Calculated properties

- the aqueous equilibrium [Ge(OH)4] + C2H5NO2 ⇌ [Ge(C2H4NO2)(OH)3(H2O)], ligand, in any protonation state: glycinate: DLPNO-CCSD(T)/CBS//B3LYP-D4 plus ωB97M-V/SMD solvation with no outer waters (remark: not checked against measurements, and ωB97M-V/SMD's mean absolute error on binding constants is 8.1 log units) log10 equilibrium constant (25 °C) -5.3
- reaction [PtCl2(OH)4]²⁻ + Cl⁻ + H⁺ ⇌ [PtCl3(OH)3]²⁻ + H2O in aqueous solution: DLPNO-CCSD(T)/CBS//B3LYP-D4 plus ωB97M-V/SMD solvation with no outer waters and a literature proton hydration energy (remark: not checked against measurements, and ωB97M-V/SMD's mean absolute error on binding constants is 8.1 log units) log10 equilibrium constant (25 °C) 16.0
- aqueous equilibrium [MoOF2(OH)2]⁻ + HF ⇌ [MoOF3(OH)(H2O)]⁻: ωB97M-V/C-PCM//B3LYP-D4 with no outer waters (remark: not checked against measurements, and ωB97M-V/SMD's mean absolute error on binding constants is 8.1 log units) log10 equilibrium constant (25 °C) 6.7
- the aqueous equilibrium [Sb(OH)3] + C2H4O2 ⇌ [Sb(C2H3O2)(OH)2(H2O)], ligand, in any protonation state: acetate: PBE0-D3(BJ)/SMD//B3LYP-D4 with 12 explicit outer waters (remark: not checked against measurements, and ωB97M-V/SMD's mean absolute error on binding constants is 1.8 log units) log10 equilibrium constant (25 °C) -0.6